Simulation summary

Compound & System & Functional & new As-P bond length in the product [Å] & new C-In bond length in the product [Å] \\
\hline
clean InP(001)-2×4 with mixed dimers & reaction As(CH3)3(g) → As(CH3)2* + CH3* (dissociative adsorption; As(CH3)2 goes to the P atom and CH3 to the In atom) at the two atoms of one dimer (bare In and bare P), 2.77 nm² cell & r²SCAN+rVV10 & 2.30 & 2.18 \\